Crystal & System & Method & Remark & Result \\
\hline
NO* on Co/Si-terminated CoSi(100) & periodic surface cell of 1.17 square nanometres & optB88-vdW//rev-vdW-DF2 & not checked against measurements; the surface itself rearranges & E_ads per adsorbate at 10.2 nm⁻² (average, negative = bound) -1.77 eV \\
methylated amorphous SiO2 (a model of SiOCH), with 2.8 Si-CH3 and 1.4 OH per nm² & reaction O-H* + PH3 → O-PH2* + H2, 1.45 nm² cell, gas at 10 Pa & transition-state theory on optB88-vdW//r²SCAN+rVV10 & r2SCAN+rVV10 missed its lab check on sticking probabilities; one patch of a glass that a learned potential made; the slab may have a lower form & activation energy for reaction out of the adsorbed state from the Arrhenius equation at 250 °C 2.81 eV; lg(k/s⁻¹) for the reaction starting from the adsorbed state, 250 °C -15.9; log10 of the backward rate constant (s⁻¹) at 250 °C -13.7; log10 γ (γ = reaction probability per collision) at 250 °C -26.6 \\